Computed values

| crystal | symmetry | system | theory | remark | result |
|---|---|---|---|---|---|
| cubic IrAsSe | P2_13, No. 198 | - | hybrid DFT (HSE06) | - | theoretical electronic band gap 2.09 eV |
| orthorhombic TlZnCl3 | Pnma, No. 62 | - | hybrid DFT (HSE06) | - | theoretical minimum direct band gap 4.11 eV |
| triclinic SrCdAs2O7 | P-1, No. 2 | - | DD-r²SCANH with spin-orbit coupling | - | theoretical electronic band gap 6.22 eV |
| tetragonal ReMnRh2 | P4/mmm, No. 123 | - | DFT (r2SCAN) | - | V/N 14.0 A^3/atom |
| GaAlPSe | R-3m | - | optB86b-vdW | - | enthalpy of formation -0.61 eV atom⁻¹ |
| trigonal Ti2Pb2O | P-3m1, No. 164 | - | DFT (r2SCAN) | - | enthalpy of formation -0.99 eV atom⁻¹ |
| trigonal Li4Mg5O7 | P-3m1, No. 164 | - | DFT (r2SCAN) | - | theoretical minimum direct band gap 5.72 eV |
| monoclinic HgWO4 (mercury(II) tungstate) | C2/c, No. 15 | - | DFT (r2SCAN) | - | net magnetization 0.00 μ_B/atom |
| Heusler Co2VSn | - | - | DFT (r2SCAN) | - | volumetric mass density 8.95 g/cm3; energy relative to the most stable decomposition products -2 meV atom⁻¹; atomisation energy per atom 4.43 eV atom⁻¹; DOS at the Fermi level 0.91 per eV per atom |
| Cd-MOF-74 with Mg substituted at 1 of the six metal sites and F on the linker rings | - | - | Our DFT code (rVV10) | - | PH3 binding energy 99.1 kJ mol⁻¹; CO2 binding energy 48.1 kJ mol⁻¹; restricting pore diameter 9.4 Å |
| Si, doped with 10^20.1 cm⁻³ Ga, grown at 1200 °C | - | - | Our DFT code (r²SCAN) | in holes, at the solubility limit | doping limit in cm⁻³ (log10) 20.51 |
| hexagonal CsAs4O6F | P6/mmm, No. 191 | - | optB86b-vdW | - | net magnetization 0.00 μ_B/atom |
| monoclinic K3LaV2O8 | C2/m, No. 12 | - | DFT (r2SCAN) | - | V/N 17.1 A^3/atom |
| LaZnSb2 | P4/nmm | (112) surface | PET-MAD | - | MLIP transition-state energy for NH3 dissociation on MLIP-relaxed structures 0.27 eV; non-dissociative NH3 adsorption energy for structures optimised and evaluated with a machine-learning interatomic potential -1.03 eV; MLIP energy of adjacent coadsorbed NH3 fragments (MLIP-relaxed structures) 0.04 eV |
| Na3ScCl6 | P21/c | - | hybrid DFT (HSE06) | - | theoretical minimum direct band gap 5.70 eV; volumetric mass density 2.25 g/cm3; energy relative to the most stable decomposition products 13 meV atom⁻¹ |
| Sb incorporated in Si(001) under Cl exposure with Δμ(Cl) = −0.43 eV | - | - | VASP (PBE) | - | γ_surf 0.785 J m⁻²; chemical potential at which the surface clears -0.867 eV; average surface stress 0.145 N/m; absolute chemical potential offset from the nearest phase boundary 0.44 eV |